α-cristobalite SiO2(101) with a single-silanol surface concentration of 4.9 × 10¹⁴ cm⁻², reaction O-GeMe3* + H → O-GeMe2* + CH4 (ligand's removal by a hydrogen atom; following O-H* + GeMe4 → O-GeMe3* + CH4; the grafted Ge is bonded to one O of the surface), 1.63 nm² surface cell by r2SCAN+rVV10 (remark: not checked against measurements) → E(TS) − E(adsorbed reactants) 0.55 eV, relative energy of the TS (separated reactants = 0) 0.50 eV, reverse energy barrier from the product state before desorption 1.83 eV, overall energy barrier including desorption (largest rise from any state to a subsequent one) 0.55 eV